r2SCAN+rVV10 with HSE06 band edges predicts that Ca on Sb's site in stibnite Sb2S3 (Pnma) (on the 4c site with 6 S neighbours at a mean 2.84 Å) (remark: a lower state may be missing; this method missed its lab check) has a (-/+) defect level above the top of the valence band of 0.48 eV and a (-/+) defect level below the bottom of the conduction band of 1.34 eV.

DD-RSH-CAM predicts that a Pd-for-Al substitution (Pd_Al) in normal spinel magnesium aluminate (remark: less sure for a partly filled d or f shell; the host's gap may be too wide) has a (0/+) defect level above the top of the valence band of 4.00 eV, a (0/+) defect level below the bottom of the conduction band of 5.23 eV, a (-/0) defect level above the top of the valence band of 4.62 eV, a (-/0) defect level below the bottom of the conduction band of 4.61 eV, a (2-/-) defect level above the top of the valence band of 7.10 eV and a (2-/-) defect level below the bottom of the conduction band of 2.13 eV.